Computed values

DFT-PBEsol predicts that Li3WO4(OH) in P-1 (compare: mixture) has a PBEsol equilibrium volume of 9.07 Å^3/atom and a PBEsol formation enthalpy ΔHf at 0 K of -2.079 eV atom⁻¹. DFT-r2SCAN predicts that SrCuSb2O5 in P-31m has a formation energy per atom of -1.67 eV atom⁻¹. DFT-r2SCAN gives BaAlO2(O2) in P-1 a volume per atom of 15.6 Å^3/atom. r2SCAN+rVV10 predicts that AgCu2PO4 in P-1 has a calculated density of 5.90 g cm⁻³, a ΔE vs. competing phases of 47 meV/atom, a cohesive energy (E_coh) of 4.64 eV atom⁻¹ and a N(EF) of 0.10 per eV per atom.